{"formula": "trigonal Hf3C2N", "sg": "P-3m1", "xc": "MACE-MPA-0 (machine-learned potential)", "min. optical phonon freq. at Γ (imag. as negative) [1/cm]": 91.47}
{"formula": "rhombohedral YWN3", "sg": "R3c", "xc": "HSE06 hybrid DFT", "calculated minimum vertical band gap [eV]": 2.603}
{"formula": "cubic RaHfO3", "sg": "Pm-3m", "xc": "HSE06 hybrid DFT", "calculated minimum vertical band gap [eV]": 5.249}
{"formula": "rhombohedral ordered Cd0.5Hg0.5Se0.5Te0.5", "sg": "R3m", "case": "+2% (0001) biaxial strain", "xc": "DFT (PBEsol)", "min. optical phonon freq. at Γ (imag. as negative) [1/cm]": 20.53}
{"formula": "monoclinic ZrSn2S2Se4", "sg": "C2/m", "xc": "HSE06 hybrid DFT", "remark": "doubtful: it includes the strain energy of another functional's geometry", "ΔHf [eV/atom]": -0.7}
{"formula": "CaRhP", "sg": "I41md", "xc": "optB88-vdW", "ΔHf [eV/atom]": -1.1}
{"formula": "orthorhombic Ti2W2Co2CuPt", "sg": "Fmmm", "xc": "HSE06 hybrid DFT", "polycrystalline P-wave velocity [km s⁻¹]": 5.292, "transverse sound velocity vt of the polycrystalline aggregate [km s⁻¹]": 2.708, "θD from elastic constants [K]": 378.6}
{"formula": "tetragonal LiCuGa2Se4", "sg": "I-4", "case": "[110] axis strained uniaxially by +1.5%", "xc": "r2SCAN meta-GGA", "remark": "without LO-TO splitting", "highest optical phonon frequency at Γ [1/cm]": 359}